Computed values

transition-state theory on optB88-vdW//r²SCAN+rVV10 predicts that the reaction BuSH → SBu* + H* (by S-H scission, opening one of the surface's Si-O bonds; BuSH = butanethiol) on α-cristobalite SiO2(101) with 4.9 OCH3 per nm² (1.63 nm² cell, gas at 10 Pa) (remark: r2SCAN+rVV10 missed its lab check on sticking probabilities; with estimated vibrations) has a log k (base 10, k in s⁻¹) for the surface reaction from the adsorbed state at 250 °C of -7.8.